- LiIn(CO3)2 [#148]: r2SCAN + spin-orbit coupling valence-band spin splitting Δ_v 0.00 meV, valence-band spin-splitting constant 0.00 eV Å, conduction-band spin splitting Δ_c 0.00 meV, linear spin-splitting coefficient of the conduction band 0.00 eV Å
- RbVOBr4 [#5]: r2SCAN + spin-orbit coupling valence-band spin splitting Δ_v 16 meV, conduction-band spin splitting Δ_c 3 meV
- Tl2RaBr8 [#12]: r2SCAN + spin-orbit coupling valence-band spin splitting Δ_v 0.00 meV, valence-band spin-splitting constant 0.00 eV Å, conduction-band spin splitting Δ_c 0.00 meV, linear spin-splitting coefficient of the conduction band 0.00 eV Å
- RaAg2GeSe4 [#23]: r2SCAN + spin-orbit coupling valence-band spin splitting Δ_v 0.00 meV, conduction-band spin splitting Δ_c 1 meV, linear spin-splitting coefficient of the conduction band 0.05 eV Å
- La3NTe3 [#12]: r2SCAN + spin-orbit coupling valence-band spin splitting Δ_v 0.00 meV, valence-band spin-splitting constant 0.00 eV Å, conduction-band spin splitting Δ_c 0.00 meV, linear spin-splitting coefficient of the conduction band 0.00 eV Å
- Sc3GaTe6 [#36]: r2SCAN + spin-orbit coupling valence-band spin splitting Δ_v 1 meV, valence-band spin-splitting constant 0.13 eV Å, conduction-band spin splitting Δ_c 3 meV
- Ge2TeSe [#26]: r2SCAN + spin-orbit coupling valence-band spin splitting Δ_v 220 meV, valence-band spin-splitting constant 1.1 eV Å, conduction-band spin splitting Δ_c 21 meV
- LiB6C [Amm2]: r2SCAN + spin-orbit coupling valence-band spin splitting Δ_v 0.00 meV, conduction-band spin splitting Δ_c 0.00 meV
- ZnGeSe2 [#156]: r2SCAN + spin-orbit coupling valence-band spin splitting Δ_v 110 meV, conduction-band spin splitting Δ_c 0.00 meV, linear spin-splitting coefficient of the conduction band 0.13 eV Å
- Na2OsCdH6 [#164]: r2SCAN + spin-orbit coupling valence-band spin splitting Δ_v 0.00 meV, valence-band spin-splitting constant 0.00 eV Å, conduction-band spin splitting Δ_c 0.00 meV, linear spin-splitting coefficient of the conduction band 0.00 eV Å
- BaVOF5 [#57]: r2SCAN + spin-orbit coupling valence-band spin splitting Δ_v 0.00 meV, valence-band spin-splitting constant 0.00 eV Å, conduction-band spin splitting Δ_c 0.00 meV, linear spin-splitting coefficient of the conduction band 0.00 eV Å
- C9H14O3 [#2]: r2SCAN + spin-orbit coupling valence-band spin splitting Δ_v 0.00 meV, valence-band spin-splitting constant 0.00 eV Å, conduction-band spin splitting Δ_c 0.00 meV, linear spin-splitting coefficient of the conduction band 0.00 eV Å